Simulation summary

Task: estimate the PW91 result for an isolated sheet of Pb5CdO6 (uniaxially strained in-plane by +1%, normal to a shortest lattice vector) (remark: doubtful).
Answer: electron affinity (EA) 2.3 eV

Task: estimate the AM05 result for tetragonal Zr2LaKO6 [P4/mmm, No. 123].
Answer: average electron effective mass 0.58 m₀

Task: estimate the MACE-MPA-0 (machine-learned potential) result for wakefieldite (yttrium orthovanadate) (uniaxially strained by +3% along [110], zero transverse strain).
Answer: strain energy 5.743 meV per atom and longitudinal stress in uniaxial tension (+) or compression (−) 4.214 GPa

Q: What does MACE-MPA-0 (machine-learned potential) give for monoclinic NiPtZr2Si2 [P21/m, No. 11]?
A: The atomic volume is 16 Å³/atom.

Task: estimate the GGA-PBEsol result for tetragonal Ag4FCl3 [P4/mmm, No. 123] (+1% biaxial strain in (110), no Poisson relaxation).
Answer: ⟨dNN⟩ 2.500 angstrom, minimum first-shell distance around F 2.380 angstrom and d_max from F to its first coordination shell 2.380 angstrom

Q: What does PBE+U give for BiCrSnO5 [C2/m]?
A: The net magnetization is 0.0 μB per atom.

Task: estimate the DFT-LDA result for hexagonal VWSe2Te2 [P-6m2, No. 187].
Answer: net magnetization 0.1 μB per atom

Q: What does DFT-LDA give for YGa2AlN4 [Pm] (+1.6% uniaxial strain along [100])?
A: The strain energy is 1.625 meV per atom and the longitudinal stress in uniaxial tension (+) or compression (−) is 2.795 GPa.